Computed values

| compound | symmetry | theory | result |
|---|---|---|---|
| SrLaAu2Ge2 | Imm2 | r2SCAN | asymmetry parameter of the electric field gradient at Ge 0.39 |
| trigonal Li2OsBr6 | P-31m | r2SCAN+rVV10 | asymmetry parameter of the electric field gradient at Br 0.21 |
| rhombohedral CoPt2Al4 | R-3m | r2SCAN | asymmetry parameter of the electric field gradient at Co 0.14; main component Vzz of the EFG tensor at Pt -2.03 ×10²¹ V/m²; asymmetry parameter of the electric field gradient at Pt 0.52 |
| monoclinic HfPd2Au4 | C2/m | r2SCAN | asymmetry parameter of the electric field gradient at Hf 0.84 |
| GeS | Pmma | r2SCAN+rVV10 | asymmetry parameter of the electric field gradient at Ge 0.26 |
| Ca6Au5Sb | Immm | r2SCAN | asymmetry parameter of the electric field gradient at Sb 0.16 |
| NaLiHg2Cl6 | R-3 | r2SCAN+rVV10 | asymmetry parameter of the electric field gradient at Hg 0.00; modulus of the mercury nuclear quadrupole coupling e²Qq/h 485 MHz; highest Hg NQR frequency 243 MHz |
| monoclinic TaPt2Cu2 | C2/m | r2SCAN | asymmetry parameter of the electric field gradient at Ta 0.08; main component Vzz of the EFG tensor at Pt -10.3 ×10²¹ V/m²; asymmetry parameter of the electric field gradient at Pt 0.26 |
| monoclinic VMoAu | C2/m | r2SCAN | asymmetry parameter of the electric field gradient at Mo 0.53 |
| monoclinic LiOsCl6 | C2/m | r2SCAN+rVV10 | asymmetry parameter of the electric field gradient at Li 0.05; main component Vzz of the EFG tensor at Os -5.61 ×10²¹ V/m²; asymmetry parameter of the electric field gradient at Os 0.38 |
| tetragonal Y5Co2Ir | I4/mcm | r2SCAN | asymmetry parameter of the electric field gradient at Co 0.15; main component Vzz of the EFG tensor at Ir -19.2 ×10²¹ V/m²; asymmetry parameter of the electric field gradient at Ir 0.28 |
| Ag2AuBi | Cmcm | r2SCAN | asymmetry parameter of the electric field gradient at Bi 0.20 |
| monoclinic LiHgPd2F8 | C2/m | r2SCAN | asymmetry parameter of the electric field gradient at Li 0.47; main component Vzz of the EFG tensor at Hg 16.0 ×10²¹ V/m²; asymmetry parameter of the electric field gradient at Hg 0.41 |
| CsNa4Au3F12 | Im-3 | r2SCAN | asymmetry parameter of the electric field gradient at Au 0.61; modulus of the gold nuclear quadrupole coupling e²Qq/h 60.0 MHz; highest Au NQR frequency 31.8 MHz |
| orthorhombic Mg2NbIr2 | Cmmm | r2SCAN | asymmetry parameter of the electric field gradient at Nb 0.66 |
| tetragonal Nb2FeCoIr2Zn2 | P-4m2 | r2SCAN | asymmetry parameter of the electric field gradient at Fe 0.40 |
| orthorhombic MoIr2Si3 | Pmc2_1 | r2SCAN | asymmetry parameter of the electric field gradient at Mo 0.94 |
| Tl2HgBe2Cl6 | P-1 | r2SCAN+rVV10 | asymmetry parameter of the electric field gradient at Tl 0.44; main component Vzz of the EFG tensor at Hg 3.33 ×10²¹ V/m²; asymmetry parameter of the electric field gradient at Hg 0.71; modulus of the mercury nuclear quadrupole coupling e²Qq/h 31.1 MHz; highest Hg NQR frequency 16.8 MHz |
| orthorhombic FePt2 | Cmcm | r2SCAN | asymmetry parameter of the electric field gradient at Fe 0.64 |
| trigonal CaTiIrO6 | P-31c | r2SCAN | asymmetry parameter of the electric field gradient at O 0.17 |
| KHgRuCl6 | P312 | r2SCAN+rVV10 | asymmetry parameter of the electric field gradient at K 0.00; main component Vzz of the EFG tensor at Hg 9.15 ×10²¹ V/m²; asymmetry parameter of the electric field gradient at Hg 0.00 |
| tetragonal NiPdAu2 | P4/mmm | r2SCAN | asymmetry parameter of the electric field gradient at Pd 0.37 |
| orthorhombic Ti5Pt6Cu | Immm | r2SCAN | asymmetry parameter of the electric field gradient at Cu 0.28 |
| monoclinic Sr8RhPdAu2 | P2/m | r2SCAN | asymmetry parameter of the electric field gradient at Rh 0.22 |